First-principles data

[r²SCAN+U+rVV10] W2O3I4 (P2/m) (remark: has imaginary modes): most negative vibrational frequency of the lattice = -45 1/cm
[r²SCAN+rVV10] ordered La2Se2.5S0.5 (Immm) (remark: has imaginary modes): most negative vibrational frequency of the lattice = -19 1/cm, maximum phonon wavenumber = 263 1/cm, frequency of the uppermost LO branch as q → 0 = 259 1/cm